DFT results

low-density a-InGaZnO4 (ρ = 4.75 g/cm³), Ga atom (neighbours O at 1.81, 1.87 and 1.87 Å; H at 1.61 Å; nearest metal Zn at 3.03 Å; 1.61 Å from the defect) at an O vacancy holding one H (charge -1; as H on metal; the missing O was bonded to 2 Ga and 1 Zn; nearest metals Zn at 1.7 Å, Ga at 1.7 Å, Ga at 2.9 Å, Ga at 3.5 Å and In at 3.8 Å); HSE06 ΔSCF on r²SCAN geometries (remark: not checked against measurements; a learned potential made the glass; metals trap two of the electrons, and in HSE06 such forms are almost never as stable as charge +1; without the cell's charged background, about 0.2 eV higher per unit of positive charge); core-level Ga 2p binding-energy shift (relative to its element's mean in the defect-free film) -0.24 eV